First-principles data

Crystal	Case	Theory	Remark	net Ir loading per cycle at T = 400 °C [atoms/nm²]
thermal AB cycle for Ir ALD on Ir(211) (A: (MeCp)Ir(chd), B: NH3)	doses: 10 Pa for 2 s then 100 Pa for 10 s, with 5 s purges, chd: 1,3-cyclohexadiene	a mean-field microkinetic model on r²SCAN+rVV10//rev-vdW-DF2 (worse than guessing on published processes)	this model missed its lab check; every site acts as a step edge in the model; the precursor already loosens a ligand as it lands; the model has no sink for the precursor's carbon, so any that stays limits growth; self-limited growth; growth that counts as self-limited may still rise with the dose	7.3